{"compound": "isolated Ni adatom on one pseudomorphic Ni layer grown on Cu(111)", "method": "transition-state theory on RPBE with PBEsol's prefactor", "remark": "not checked against measurements; the added element's arrangement is assumed", "adatom hop rate per path along the easy diffusion direction at 25 °C [s⁻¹]": 7e+10, "adatom hop rate per path along the easy diffusion direction at 100 °C [s⁻¹]": 1.5e+11}